DFT results

When isopropoxodimethylaluminium adsorbed on a full inhibitor layer of acetic acid (bound by AcOH + OH* → C2H3O2* + H2O; 3.4 per nm²), less one molecule per cell, on amorphous SiO2 with 4.1 OH per nm² (1.45 nm² cell) is calculated with optB88-vdW//r2SCAN+rVV10 (remark: not checked against measurements; one patch of a glass that a learned potential made; the slab has a lower form), the molecular E_ads, negative for exothermic adsorption is -1.47 eV. We ran rev-vdW-DF2//r2SCAN+rVV10 on tetrakis(tert-butoxo)hafnium adsorbed on a full inhibitor layer of pyridine (bound by pyridine → pyridine*; 2.5 per nm²), less one molecule per cell, on bare Ru(0001) (1.57 nm² cell) (remark: not checked against measurements) and found that its molecular E_ads, negative for exothermic adsorption is -0.73 eV. When H2O adsorbed on a full inhibitor layer of acetylacetone (enol) (bound by Hacac + NH2* → C5H7O2* + NH3; 3.4 per nm²) on a-Si3N4 surface bearing 4.3 NH2 groups and 4.3 NH groups per nm² (1.16 nm² periodic slab model) is calculated with ωB97M-V//r2SCAN+rVV10 (remark: r2SCAN+rVV10 missed its lab check on layers' densities and losses; one patch of a glass that a learned potential made; the slab has a lower form), the molecular E_ads, negative for exothermic adsorption is -0.33 eV. We ran r2SCAN+rVV10 on tetrakis(dimethylamido)titanium adsorbed on bare W(110) (1.13 nm² cell) and found that its molecular E_ads, negative for exothermic adsorption is -3.84 eV.